Calculated properties

At the r²SCAN+rVV10 level, Cr-for-Ga substitution at the (10-10) 180° domain wall of wurtzite-structure GaN (the zigzag inversion boundary IDB*, charge 0, one defect per 99 Å² of wall) shows a smallest Cr bond length, most stable domain-wall configuration of 1.96 Å, a Bader charge of Cr at its most stable site at the domain wall of 1.59 e, a magnetic moment of Cr (at its best place at the wall) of 2.65 μB, a minimum bond length at Cr in the domain where the defect is lowest in energy of 1.95 Å, a QTAIM (Bader) net charge of Cr in its favored domain of 1.60 e and a magnetic moment of Cr (in its preferred domain) of 2.63 μB.